CF3(ads) on Rh(111) by rev-vdW-DF2 → shortest bond from adsorbate C to surface Rh 2.04 Å, F-C bond length within the adsorbate 1.37 Å